Calculated properties

Q: What does HSE06 give for the Re_Si defect in beta-Si₃N₄ (overall spin moment 1 μB when the defect charge is -2, 0 μB when it is -3) (remark: one charge is never the lowest (negative U); such barriers missed their lab check, and real ones can be far lower)?
A: The classical electron capture barrier at charge -2 from the configuration coordinate diagram is 0.75 eV, the E_b (Marcus), electron capture, q = -2 is 0.36 eV and the Marcus-theory energy barrier to hole capture, initial charge -3 is 2.20 eV.